Task: estimate the r2SCAN result for rhombohedral K$_4$Rh$_3$IrS$_8$ (R-3m).
Answer: nearest neighbours (Ir–S) 2.41 Å, nearest neighbours (Rh–S) 2.42 Å and nearest neighbours (K–S) 3.09 Å

Q: What does r2SCAN give for BaGaThN3 (P21/m)?
A: The nearest neighbours (Ga–N) is 1.89 Å, the nearest neighbours (Th–N) is 2.32 Å and the nearest neighbours (Ba–N) is 2.73 Å.

Q: What does r2SCAN+U give for triclinic Ba$_2$Cu$_2$VF$_{12}$ (P-1)?
A: The nearest neighbours (V–F) is 1.79 Å, the nearest neighbours (Cu–F) is 1.86 Å and the nearest neighbours (Ba–F) is 2.71 Å.

Task: estimate the r2SCAN result for hexagonal La$_3$Ga (P6$_3$/mmc).
Answer: nearest neighbours (La–Ga) 3.25 Å and nearest neighbours (La–La) 3.25 Å

Task: estimate the r2SCAN+rVV10 result for monoclinic Ca$_4$AsTe$_2$Br (P2/m).
Answer: nearest neighbours (Ca–As) 2.91 Å, nearest neighbours (Ca–Te) 3.06 Å and nearest neighbours (Ca–Br) 3.09 Å

Task: estimate the r2SCAN result for tetragonal FeRu$_5$Al$_4$ (P4/mmm).
Answer: nearest neighbours (Fe–Ru) 2.56 Å and nearest neighbours (Ru–Al) 2.56 Å

Task: estimate the r2SCAN+rVV10 result for tetragonal BaIn$_2$As (P4mm).
Answer: nearest neighbours (In–As) 2.97 Å and nearest neighbours (Ba–As) 3.37 Å

Q: What does r2SCAN give for CoNi2Cu (R-3m)?
A: The nearest neighbours (Co–Ni) is 2.46 Å and the nearest neighbours (Cu–Cu) is 2.47 Å.

Q: What does r2SCAN give for tetragonal Sc$_5$Ag$_4$Zn (P4/mmm)?
A: The nearest neighbours (Sc–Zn) is 2.90 Å and the nearest neighbours (Sc–Ag) is 2.95 Å.

Q: What does r2SCAN give for tetragonal Ba$_2$Ir$_3$AgSn$_4$ (P-4m2)?
A: The nearest neighbours (Ir–Sn) is 2.66 Å, the nearest neighbours (Ag–Sn) is 2.74 Å and the nearest neighbours (Ba–Ir) is 3.56 Å.

Task: estimate the r2SCAN result for monoclinic CeGd$_3$N$_4$ (P2/c).
Answer: nearest neighbours (Ce–N) 2.48 Å and nearest neighbours (Gd–N) 2.49 Å

Task: estimate the r2SCAN result for monoclinic Sr$_2$V(PO$_4$)$_3$ (C2/c).
Answer: nearest neighbours (P–O) 1.48 Å, nearest neighbours (V–O) 1.82 Å and nearest neighbours (Sr–O) 2.43 Å

Q: What does r2SCAN give for LaMnAgGe2 (I-4m2)?
A: The nearest neighbours (Ge–Ge) is 2.52 Å, the nearest neighbours (Ag–Ge) is 2.62 Å, the nearest neighbours (Mn–Ge) is 2.62 Å and the nearest neighbours (La–Ge) is 3.31 Å.

Task: estimate the r2SCAN result for Y3Ni2Al7 (R-3m).
Answer: nearest neighbours (Ni–Al) 2.44 Å, nearest neighbours (Al–Al) 2.68 Å, nearest neighbours (Y–Ni) 3.14 Å and nearest neighbours (Y–Al) 3.19 Å

Task: estimate the r2SCAN result for monoclinic PtAuTeO$_6$ (C2/c).
Answer: nearest neighbours (Te–O) 1.92 Å, nearest neighbours (Pt–O) 1.99 Å and nearest neighbours (Au–O) 2.17 Å

Q: What does r2SCAN+U give for monoclinic TlInPuCl$_6$ (Pc)?
A: The nearest neighbours (Pu–Cl) is 2.61 Å, the nearest neighbours (In–Cl) is 3.21 Å and the nearest neighbours (Tl–Cl) is 3.21 Å.

Q: What does r2SCAN give for tetragonal MnRh$_4$Zn$_2$Sn (P4/mmm)?
A: The nearest neighbours (Mn–Rh) is 2.63 Å, the nearest neighbours (Rh–Zn) is 2.63 Å and the nearest neighbours (Rh–Sn) is 2.66 Å.

Task: estimate the r2SCAN result for tetragonal FeRuIr$_2$ (P4/mmm).
Answer: nearest neighbours (Fe–Ir) 2.63 Å and nearest neighbours (Ru–Ir) 2.69 Å

Q: What does r2SCAN give for monoclinic Zn$_2$InGa$_8$ (Cm)?
A: The nearest neighbours (Ga–Ga) is 2.55 Å, the nearest neighbours (Zn–Ga) is 2.61 Å and the nearest neighbours (In–Ga) is 2.77 Å.

Q: What does r2SCAN give for orthorhombic CaRhP$_2$O$_7$ (Imma)?
A: The nearest neighbours (P–O) is 1.48 Å, the nearest neighbours (Rh–O) is 2.03 Å and the nearest neighbours (Ca–O) is 2.32 Å.

Q: What does r2SCAN give for Y3WAl3Ge2 (P-62m)?
A: The nearest neighbours (W–Al) is 2.71 Å, the nearest neighbours (Al–Ge) is 2.75 Å and the nearest neighbours (Y–W) is 3.00 Å.

Q: What does r2SCAN give for orthorhombic LaCoIn (Pnma)?
A: The nearest neighbours (Co–In) is 2.77 Å and the nearest neighbours (La–Co) is 3.05 Å.

Task: estimate the r2SCAN result for tetragonal SrCu$_8$P$_4$ (I4/m).
Answer: nearest neighbours (Cu–P) 2.24 Å and nearest neighbours (Sr–P) 3.34 Å

Task: estimate the r2SCAN+rVV10 result for Cs2KInBr6 (P21/c).
Answer: nearest neighbours (In–Br) 2.68 Å, nearest neighbours (K–Br) 3.11 Å and nearest neighbours (Cs–Br) 3.63 Å

Task: estimate the r2SCAN result for orthorhombic Y$_3$ZnSi$_2$ (Pnma).
Answer: nearest neighbours (Zn–Si) 2.48 Å, nearest neighbours (Y–Zn) 2.86 Å and nearest neighbours (Y–Si) 2.94 Å

Task: estimate the r2SCAN result for tetragonal YCu$_6$Ge$_2$ (P4/mmm).
Answer: nearest neighbours (Cu–Ge) 2.40 Å, nearest neighbours (Cu–Cu) 2.49 Å and nearest neighbours (Y–Ge) 3.11 Å

Task: estimate the r2SCAN result for tetragonal Ba$_2$MgPt$_4$Sn$_3$ (P-4m2).
Answer: nearest neighbours (Pt–Sn) 2.70 Å, nearest neighbours (Mg–Pt) 2.73 Å and nearest neighbours (Ba–Pt) 3.55 Å

Task: estimate the r2SCAN+rVV10 result for triclinic Tc$_3$Se$_4$F (P-1).
Answer: nearest neighbours (Tc–F) 1.94 Å and nearest neighbours (Tc–Se) 2.49 Å

Task: estimate the r2SCAN result for orthorhombic Fe$_6$AlB$_2$ (Immm).
Answer: nearest neighbours (B–B) 1.73 Å, nearest neighbours (Fe–B) 2.11 Å and nearest neighbours (Fe–Al) 2.42 Å

Task: estimate the r2SCAN result for Sr2CmOsO6 (P21/c).
Answer: nearest neighbours (Os–O) 1.97 Å, nearest neighbours (Cm–O) 2.29 Å and nearest neighbours (Sr–O) 2.53 Å

Q: What does r2SCAN give for monoclinic Sr$_2$Pt$_6$SiSb (C2/m)?
A: The nearest neighbours (Pt–Si) is 2.41 Å, the nearest neighbours (Pt–Sb) is 2.64 Å and the nearest neighbours (Sr–Pt) is 3.14 Å.

Task: estimate the r2SCAN result for AgCuSe (C2/m).
Answer: nearest neighbours (Cu–Se) 2.31 Å and nearest neighbours (Ag–Se) 2.72 Å